First-principles data

## tetraindium triselenide (In4Se3) [Pnnm]
LDA results
formation energy: -0.40 eV atom⁻¹

## rhombohedral BiAlO3 (11-20), 10.8 Å thick
PBE+D3(BJ) results
E_vac − E_CBM: 3.36 eV